Calculated properties

compound	symmetry	case	method	remark	result
Ti4CoRh intermetallic	P4/mmm	-	DFT-PBEsol	-	theoretical band gap 0.0 eV
CaY8	I4/mmm	-	WC	-	density of states within about 0.4 eV of the Fermi level 1.683 states/eV per atom
Ca2TeO5	C2/c	neutral tellurium vacancy, 32-site supercell	DFT-r2SCAN	-	mean outward shift of the defect site's first shell of neighbours -0.170 Å; largest shift of a host atom 1.264 Å
Ir7Rh3 intermetallic	C2/m	(010) face, thickness t = 7.6 Å	DFT-r2SCAN	-	work function 5.5 eV
Sn4S5Te3	P3m1	neutral sulfur vacancy (site 3 of 5), 36-site supercell	DFT (LDA)	-	density of states within about 0.4 eV of the Fermi level 0.463 states/eV per atom
SrCa2LaIr	P2/m	Pt substituting for Ir, 1 in 6	r2SCAN+rVV10	doubtful: it includes the strain energy of another functional's geometry	substitution energy -1.1 eV
CrPdAs (chromium palladium arsenide)	P-62m	(10-10) face, thickness t = 5.6 Å	DFT-PBEsol	-	magnetic moment 1.1 μB/atom
Cd5HgS4Se2	P3m1	neutral native selenium interstitial, 36-site supercell	DFT-r2SCAN	-	largest shift of a host atom 1.434 Å
MgRhCo2C	P4/mmm	neutral C-on-Co antisite, 30-atom cell	DFT-PBEsol	-	mean outward shift of the defect site's first shell of neighbours -0.582 Å; largest shift of a host atom 0.946 Å
Sc4BiSb2	I-42d	neutral Sc interstitial, 28-atom cell	DFT-r2SCAN	-	largest shift of a host atom 0.254 Å
tin arsenide	-	thin film exposing the (10-10) face, ~10 Å thick, outermost As replaced by Au	DFT-HSE06	doubtful	density of states within about 0.2 eV of the Fermi level 0.246 states/eV per atom
Ca3YAu4 intermetallic	Im-3m	neutral oxygen at an interstitial site, 32-site supercell	DFT-HSE06	-	density of states within about 0.4 eV of the Fermi level 0.500 states/eV per atom